{"compound": "gaseous Mn(OH)", "system": "name: hydroxomanganese", "method": "B2GP-PLYP-D3(BJ)//ωB97X-D3(BJ)", "remark": "not checked against measurements", "VIE [eV]": 7.56, "AIE [eV]": 7.45, "electron affinity (vertical) [eV]": 0.85, "EA_ad [eV]": 0.94, "anion VDE [eV]": 1.00}
{"compound": "gaseous TeH(NHMe)", "system": "name: hydrido(methylamido)tellurium", "method": "ωB97M-V//ωB97X-D3(BJ)", "E(cation, optimized) − E(cation, neutral geometry) [eV]": -0.71}
{"compound": "amorphous Si3N4 with 4.3 NH2 and 4.3 NH per nm²", "system": "MoCl5 adsorbed on a full inhibitor layer of 2,2,6,6-tetramethyl-3,5-heptanedione (enol) (bound by Hthd + NH2* → C11H19O2* + NH3; 1.7 per nm²), 1.16 nm² cell", "method": "HSE06-D3(BJ)//r2SCAN+rVV10", "remark": "not checked against measurements; its electronic state is in doubt; one patch of a glass that a learned potential made; the slab has a lower form", "molecular ΔE_ads (negative for binding) [eV]": -0.63}
{"compound": "yttrium-doped wurtzite Al₀.₇₅Sc₀.₂₅N (8.33% of cation sites)", "system": "(0001) thin film under +3% biaxial strain, one quasirandom Al₃₂Sc₁₂Y₄N₄₈ supercell", "method": "r2SCAN+rVV10", "remark": "this method missed its lab check", "k_t^2 [%]": 30.7}
{"compound": "bare (100) face of MgO", "system": "surface Mg atom (bonded to 4 O, and to 2 F of the adsorbate; 0.2 Å above the adsorbate-free surface's top heavy atom) beside reacted F2 (split into 2 × F (on Mg)), coverage 0.71 × 10¹⁴ cm⁻²", "method": "r2SCAN+rVV10", "remark": "other products may be lower", "minimum Mg–O bond length [Å]": 2.05, "maximum Mg–O bond length [Å]": 2.30, "shortest Mg–F_ads bond distance [Å]": 1.97, "longest Mg–F bond length to the adsorbate [Å]": 2.26}
{"compound": "Laves phase CsBi₂", "space_group": "Fd-3m", "system": "geometry optimized at the r²SCAN level", "method": "r2SCAN with spin–orbit coupling", "remark": "without dispersion, so weakly bound layers or chains may lie too far apart", "ρ₀λ product (constant mean free path approximation) [×10⁻¹⁶ Ω m²]": 22.5}
{"compound": "amorphous InGaZnO4", "system": "O atom (bonded to 1 In, 1 Ga and 1 Zn; 3.60 Å from the defect) at an O vacancy holding one H (charge -1; as H on metal; the missing O was bonded to 1 In, 2 Ga and 1 Zn; nearest metals Zn at 1.8 Å, Ga at 2.2 Å, Ga at 2.4 Å, In at 2.5 Å and Ga at 2.9 Å)", "method": "HSE06 on r2SCAN geometries", "remark": "such values missed their lab check; a learned potential made the glass; it may ionize in a larger cell; metals trap two of the electrons, and in HSE06 such forms are almost never as stable as charge +1; includes a lasting rearrangement of the glass", "nuclear quadrupole coupling constant C_Q of ¹⁷O [MHz]": 6.02}
{"compound": "Al", "space_group": "Fm-3m", "system": "uniaxial tension along [100] superimposed on a constant hydrostatic tensile stress of 2 GPa, other stress components relaxed, stress and strain relative to the hydrostatic state", "method": "DFT (r2SCAN)", "lateral strain ε_lat normal to the plane containing the load axis and [010] at 15% longitudinal tensile strain [%]": -3.0, "lateral strain ε_lat normal to the plane containing the load axis and [010] at 17.5% longitudinal tensile strain [%]": -3.3}
{"compound": "gaseous AsH2Me", "system": "name: methylarsine", "method": "PBE0-D3(BJ)//ωB97X-D3(BJ)", "VIE [eV]": 9.57, "AIE [eV]": 8.91}
{"compound": "reaction Al(CH3CH(CH2)CH3)2(Me-amd)* → Al(CH3CH(CH2)CH3)(Me-amd)* + CH3CH(CH2)CH3* on Al-terminated RuAl(100)", "system": "Me-amd: N,N'-dimethylacetamidinate", "method": "harmonic transition-state theory on rev-vdW-DF2", "remark": "this method missed its lab check on barriers", "log10 k_fwd (s⁻¹) at 200 °C": 7.7, "log10 k_fwd (s⁻¹) at 300 °C": 8.8, "log10 k_fwd (s⁻¹) at 400 °C": 9.5, "common logarithm of the rate constant of the back reaction in s⁻¹ per site, at 300 °C and unit coverages": 5.9, "reactive sticking coefficient at 300 °C (log10)": 0.0}
{"compound": "AlN(0001), with NH2 on three in four of the top Al atoms and NH3 on the rest", "system": "reaction N-H* + MoOCl4 → N-MoCl4(OH)*, 1.00 nm² cell, gas at 10 Pa", "method": "transition-state theory on r2SCAN+rVV10", "remark": "this method missed its lab check on sticking probabilities; an electron probably moves on adsorption; other bonds change too; the adsorbed molecule is an ion; the polar slab has an unscreened field; with estimated vibrations", "log10 of the pre-exponential factor for the reaction from the adsorbed state in s⁻¹ at 250 °C": 11.6, "common logarithm of the forward reaction rate coefficient (per second, from the adsorbed state) at 250 °C": 1.0}
{"compound": "nonpolar o-phase (Pbcn) Hf₀.₅Zr₀.₅O₂ (101) film with 5 layers of metal ions and vacuum on both sides", "system": "hkl relative to a 4.9 Å × 5.7 Å × 5.2 Å cell, alternating Hf and Zr cation planes, unpassivated", "method": "r2SCAN+rVV10", "remark": "not checked against measurements; it may have no barrier to the lower form; only metastable", "longitudinal surface stress along the 5.69 Å edge of the surface cell (negative if compressive) [N/m]": 2.40, "surface stress ⊥ 5.69 Å cell edge (+ tensile, − compressive) [N/m]": 5.95, "absolute value of the shear surface stress τ_xy with x parallel to the 5.69 Å lattice vector [N/m]": 1.03}
{"compound": "Mo₂NiB₂", "space_group": "Immm", "system": "r²SCAN geometry, a < b < c setting", "method": "DFT (r2SCAN)", "ballistic conductance per unit area across the (111) plane [×10¹⁵ S/m²]": 0.443}
{"compound": "Hf-site Ga near the a-HfO₂/a-InGaZn₄O₇ interface", "system": "site in the amorphous HfO₂ film, 6.1 Å off interface 1, CN = 7 (O)", "method": "hybrid DFT (HSE06)", "remark": "one site in one model; a metastable level; includes a wider rearrangement of the stack; this method missed its lab check; includes rebonding", "mass-weighted distortion ΔQ (+1/0) [amu^½ Å]": 22.3}
{"compound": "removal of one fluorine atom from an isolated CHFBr₂ molecule to leave CHBr₂", "method": "CCSD(T)//ωB97X-D3(BJ)", "remark": "not checked against measurements", "bond strength (BDE, 0 K) [eV]": 4.57}
{"compound": "amorphous TiO₂ with 4.1 OH per 100 Å² of surface", "system": "reaction O-[C3H9Si]* + Ru(EtCp)2 → O-Ru(EtCp)* + [C3H9Si]EtCp (Ru(EtCp)2 = bis(ethylcyclopentadienyl)ruthenium) at a full inhibitor layer of (dimethylamino)trimethylsilane (bound by SiMe3(NMe2) + H* → SiC3H9* + C2H7N; 3.4 per nm²), less one molecule per cell,, cell footprint 1.46 nm², gas pressure set to 10 Pa", "method": "transition-state theory on rev-vdW-DF2//r2SCAN+rVV10", "remark": "not checked against measurements; one patch of a glass that a learned potential made; with estimated vibrations", "log10 of the net turnover frequency in s⁻¹ at 150 °C, neglecting competing reactions": -41.3, "log10 of the net turnover frequency in s⁻¹ at 250 °C, neglecting competing reactions": -33.7, "log10 of the net turnover frequency in s⁻¹ at 350 °C, neglecting competing reactions": -28.6}